| Formula | Space group | System | Method | Remark | Result | experimental value |
|---|---|---|---|---|---|---|
| InAgRh₂ | P4/mmm | at the lattice parameters of Rh₂ZnIn | HSE03 | - | min. optical phonon freq. at Γ (imag. as negative) 160.9 cm⁻¹ | - |
| Sn₂Rh | Fm3̄m | biaxially strained by -1% in the (001) plane | WC | - | D(E) averaged from about 0.2 eV below to about 0.2 eV above EF 0.387 states/eV per atom; avg. Fermi velocity vF 8.321 10⁵ m/s; strain energy 1.959 meV/atom; mean biaxial stress (tension positive) -1.533 GPa | - |
| PtMn | P4/mmm | +1.5% biaxial strain in the (110) plane | DFT-r2SCAN | - | lattice parameter a 2.840 Å; c 3.716 Å; crystallographic density Dx 13.86 g/cm^3; average distance from each atom to its closest neighbor 2.713 Å; smallest first-neighbour distance of platinum 2.713 Å; longest Pt–neighbour distance in the first coordination sphere 2.840 Å | unstrained PtMn (β1, primitive tetragonal, P4/mmm): a = 2.827 Å (50 at.% Pt, c/a = 1.298, X-ray diffraction) |
| GaCu₄Lu | Cmmm | - | r²SCAN+SOC | - | E_f -0.30 eV/atom | - |
| SnZn₂SeS₃ | Cm | - | DFT-r2SCAN | - | volume per atom 23.4 A^3/atom | - |
| AuSiAs | R3m | - | DFT-PBEsol | - | C13 39.68 GPa; C33 321.4 GPa; C44 12.26 GPa; νH 0.308 | - |
| Sn₅Si₂C | Cmm2 | - | DFT-HSE06 | - | calculated Eg 0.00 eV | - |
| Ni₃Ru₃MoTi | P4mm | - | DFT-PBEsol | doubtful: the k-mesh, or the interpolation on it, may be too coarse | electron-phonon coupling parameter 0.380 | - |
| Al₉RhMo₂ | P312 | - | AM05 | - | E_f -0.29 eV/atom | - |
| CuIr₂Ta | P4/mmm | - | DFT-r2SCAN | - | bulk resistivity at room temperature 11.1 micro-ohm cm | - |
| Rh₂TiSi | Fmmm | - | DFT-HSE06 | - | D(E) averaged from about 0.4 eV below to about 0.4 eV above EF 0.184 states/eV per atom | - |
| Y₄C₂SSe | P6̄m2 | - | DFT-HSE06 | - | volume per atom 19.6 A^3/atom | - |
| Zn₆CuMn | P4/mmm | - | DFT-HSE06 | - | D(E) averaged from about 0.2 eV below to about 0.2 eV above EF 0.224 states/eV per atom; spin polarization P close to the Fermi level -14.70 %; maximum local spin moment 4.199 μB | - |
| ordered Ga₀.₈Al₀.₂N | I4̄m2 | - | GFN1-xTB (tight binding) | - | volume per atom 12.8 A^3/atom | - |
| CuSbTe | C2/c | - | DFT-PBEsol | - | Hill shear modulus 20.80 GPa; VRH Young's modulus 53.54 GPa; νH 0.287; vL (polycrystal) 3.051 km s⁻¹; transverse elastic wave velocity in the polycrystal 1.669 km s⁻¹; Debye temperature derived from elastic moduli 194.3 K | - |
| TiCo7 | Fm-3m | on the lattice of TiRh7 | PBEsol+SOC | doubtful | magnetic moment 1.27 Bohr magnetons per atom | - |
| ZrLiSe₂ | P3̄m1 | -1.5% uniaxial deformation along [0001] | MACE-MPA-0 (machine-learned potential) | - | volume per atom 20.2 A^3/atom | - |
| Lu₃MgC | Pm3̄m | - | DFT-r2SCAN | - | D(E) averaged from about 0.2 eV below to about 0.2 eV above EF 0.938 states/eV per atom | - |
| PdNa₂H₆ | Fm3̄m | +3% uniaxial deformation along [001] | DFT-r2SCAN | - | min. optical phonon freq. at Γ (imag. as negative) 134.0 cm⁻¹; direction-averaged optical dielectric constant 3.269; directionally averaged long-wavelength refractive index 1.808; ne − no -0.002 | - |
| Al₂ScSi₂ | P3̄m1 | - | DFT-PBEsol | without LO-TO splitting | ω_max(Γ) 392 cm⁻¹ | - |
| PbGa₂Br₆ | R3 | biaxially strained by -3% in the (0001) plane | SevenNet-0+D3(BJ) (machine-learned potential) | - | volume per atom 31.2 A^3/atom | - |
| NbTaK₂O₆ | Imm2 | - | DFT-HSE06 | - | calculated Eg 3.42 eV | KTa0.5Nb0.5O3 (alloy): band gap 3.6 eV |
| In₄GaAs₃Sb₂ | R3m | - | DFT-HSE06 | - | E_f -0.30 eV/atom | - |
| NiCs₂F₅ | P4/mmm | - | PBEsol+SOC | - | maximum local spin moment 0.583 μB; largest magnitude of the atomic orbital moment μL 0.010 μB | - |